Calculated properties

At the PBEsol level, CrNbVN3 (P-62m) (remark: doubtful: it includes the strain energy of another functional's geometry) shows an energy relative to the P-6 order of -8.594 meV/atom.